[LAK on r²SCAN geometries] low-density a-InGaZnO4 (ρ = 5.53 g/cm³), O atom (neighbours Ga at 1.89 Å (which has 4 O), Zn at 1.89 Å (3 O), Zn at 2.08 Å (4 O), In at 2.28 Å (5 O); 2.64 Å from the defect) at an O vacancy holding one H (charge +1; as H on metal; the missing O was bonded to 2 In and 1 Zn; nearest metals In at 2.1 Å, In at 2.1 Å, Zn at 2.7 Å, Zn at 3.6 Å and Zn at 3.6 Å) (remark: such values missed their lab check; a learned potential made the glass): quadrupole coupling C_Q of ¹⁷O = 2.15 MHz, field-gradient asymmetry η = 0.76